Crystal	Symmetry	experimental value	Functional	Average electron effective mass [m_e]
GdBiV2O8	I-4m2	-	r²SCAN	1.60
BS$_2$ (boron disulfide)	P2$_1$/c, no. 14	-	r²SCAN+rVV10	1.40
Bi$_2$CuPaS$_6$	R3, no. 146	-	r²SCAN+rVV10	12.00
SrFeCmO$_4$	I4mm, no. 107	-	r²SCAN+U	15.00
K$_2$LiAgSe$_2$	Ibam, no. 72	-	r²SCAN+rVV10	0.26
CsAtCl$_6$	R$\bar{3}$m, no. 166	-	r²SCAN+rVV10	1.10
BiNiTaO6	P42nm	-	r²SCAN+U	1.40
Fr2KMn2F7	I4/mmm	-	r²SCAN+U	0.44
Ba$_3$YInS$_6$	R$\bar{3}$c, no. 167	-	r²SCAN+rVV10	0.72
GdPSeS$_3$	P2$_1$/m, no. 11	-	r²SCAN+rVV10	1.20
Te	R-3m	Te (P3121): electron mass 0.08 m_e (density-of-states)	r²SCAN+rVV10	0.12
Mn$_2$GeSe$_4$	I$\bar{4}$2m, no. 121	-	r²SCAN+rVV10	0.95
Ca$_3$Mn$_3$N$_5$	P$\bar{1}$, no. 2	-	r²SCAN	3.50
Cs$_3$AcBi$_2$Se$_6$	C2/m, no. 12	-	r²SCAN+rVV10	0.70
ordered SiSe$_{0.5}$S$_{1.5}$	Cm, no. 8	-	r²SCAN+rVV10	0.90
MgGa2Te4	I-4	-	r²SCAN+rVV10	0.45
CaZn$_2$Ti$_2$O$_7$	Imm2, no. 44	-	r²SCAN	3.80
Ag2ZnSnS4	I-42m	-	r²SCAN	0.16
NbW$_3$(PO$_4$)$_6$	P1, no. 1	-	r²SCAN+U	3.60
Al(SH)Se	Cm, no. 8	-	r²SCAN+rVV10	0.43
TlNpCl$_5$	C2/c, no. 15	-	r²SCAN+rVV10	27.00
PdTeO$_3$	P2$_1$/m, no. 11	-	r²SCAN+rVV10	0.66
CsSr2PuCl8	Pmmm	-	r²SCAN+rVV10	46.00
ScPuO3	Pnma	-	r²SCAN	4.20